DFT results

Within TM, a neutral sulfur-on-indium antisite (SIn) (4-fold site) in ordered In₀.₇₅Ga₀.₂₅Te₀.₇₅S₀.₂₅ in Cm, #8 (32-atom supercell, elemental reference states) (remark: doubtful: it includes the strain energy of another functional's geometry) is found to have a defect formation enthalpy ΔH_f of 2.01 eV. Bi₂NbCaO₈ in Cmmm, #65 was studied in DFT-r2SCAN, where its mean atomic volume equals 13.9 Å³/atom. Within TPSS, a (010) slab of K₂RbCl₃ in Immm, #71 (d_slab = 9.5 Å) is found to have an ionization potential of 6.16 eV. Within DFT-r2SCAN, InPt₂Np₂ in P4/mbm, #127 (remark: not the ground state) is found to have a total magnetic moment per atom of 1.51 μ_B/atom. Within optB88-vdW, Zn substituting for Al in LiHfPtAl in F-43m (1 in 8) (remark: doubtful: it includes the strain energy of another functional's geometry) is found to have a substitutional energy of 1.19 eV. CaNiAgGe in P4/nmm was studied in DFT-PBEsol, where its mean atomic volume equals 19.1 Å³/atom. Within DFT-r2SCAN, the (110) surface of TaRu2In in Fm-3m (4.5 Å film) is found to have a mean nearest-neighbour (NN) spacing of 2.547 Å, a z_max − z_min of the slab's atomic positions of 3.083 Å and a shortest interatomic distance d_min of 2.456 Å. Within PET-OMat-S (machine-learned potential), Y9ZrIn6 in P1 (far pair) is found to have a pair interaction energy (negative = attractive) of 0.650 eV. Within DFT-PBEsol, Ir₃Co₅Ti₈ in I4/mmm, #139 is found to have a total magnetic moment per atom of 0.41 μ_B/atom. TaHf₂Ca₃N₆ in C2/m, #12 was studied in DFT-r2SCAN, where its mean atomic volume equals 12.6 Å³/atom. A neutral Bi vacancy in Y5Bi4Te in I4/m (30-atom cell, from the pure elements) was studied in MACE-MPA-0 (machine-learned potential), where its defect formation enthalpy ΔH_f equals 2.99 eV. A neutral O interstitial in Pt5Cu in P4/mmm (24-atom cell, Pt-rich) was studied in r²SCAN+D3(BJ), where its defect formation enthalpy ΔH_f equals 1.71 eV.